Computed values

According to r²SCAN+U+rVV10, CoHF3 [P21/c, monoclinic] has a net magnetic moment of 0.00 μB/atom.